Simulation summary

HSE06 (partly with r2SCAN force constants) + T-matrix and Boltzmann transport gives the point defect P_In in w-InN (defects of charge +2 at 1×10²⁰ cm⁻³, no scattering by free electrons or holes, mean over crystal directions) (remark: the same calculation in r2SCAN missed its lab check on dopants that give free carriers; the defect's scattering is probably a little low) a lattice thermal conductivity at 300 K (with only the defect's force-constant change) of 68.0 W/(m K).